hydroxylated α-Al2O3(0001) (15.3 bridging OH/nm²), O atom (in C4H10AlO; bonded to C and Al; accepting an H bond from O) of the adsorbed product of the step O-H* + AlMe2(OiPr) → O-AlMe(OiPr)* + CH4, areal coverage of 0.73 per square nanometer
functional: r2SCAN on r2SCAN+rVV10 geometries
remark: the product may have lower forms
number of electrons gained by the adsorbate on core-hole formation from Bader analysis, which overestimates the charge transfer: 0.14